Calculated properties

With PBE+D3(BJ), we obtain for MoWS4 [Cm] an average layer-to-layer distance of 6.010 Å.
With PBE+D3(BJ), we obtain for TiRhCl6 [C2] an average layer-to-layer distance of 5.828 Å.
Calculations on monoclinic ZrSnS2Se2 [Pm, No. 6] with PBE+D3(BJ) yield an average layer-to-layer distance of 5.925 Å.
With PBE+D3(BJ), we obtain for monoclinic WMoSe4 [Pm, No. 6] an average layer-to-layer distance of 6.353 Å.